With PET-OMat-S (machine-learned potential), we obtain for SiGe$_2$P$_4$ (No. 11) a softest optical mode frequency at q = 0 (negative if unstable) of -119.3 cm-1.